HSE06 run on hexagonal As2 Pd1 Y2 (11-20) [P6_3mc, hexagonal], 8.5 Å film finished: calculated lowest direct bandgap = 0.674 eV
r2SCAN run on hexagonal Cs1 I3 V1 (10-10) [P6_3/mmc, hexagonal], 13.8 Å film (remark: not the ground state) finished: surface formation energy = 0.09 J/m^2